First-principles data

vacuum-separated HfO$_2$ (201) slab containing 8 cation planes and constructed from the antipolar orthorhombic structure (space group Pbca), Miller indices referred to a 10.0 × 5.2 × 5.0 Å cell, 3 H$_2$O adsorbed per 74 Å² surface cell on each side by r2SCAN+rVV10 (remark: not checked against measurements; sensitive to the arrangement of H) -> interlayer separation Δz between cation planes 1 and 2 (plane 1 on the higher-vacuum-level side) 1.661 angstrom, interlayer separation Δz between cation planes 2 and 3 (plane 1 on the higher-vacuum-level side) 1.834 angstrom, interlayer separation Δz between cation planes 3 and 4 (plane 1 on the higher-vacuum-level side) 1.754 angstrom, interlayer separation Δz between cation planes 4 and 5 (plane 1 on the higher-vacuum-level side) 1.787 angstrom, interlayer separation Δz between cation planes 5 and 6 (plane 1 on the higher-vacuum-level side) 1.755 angstrom, interlayer separation Δz between cation planes 6 and 7 (plane 1 on the higher-vacuum-level side) 1.830 angstrom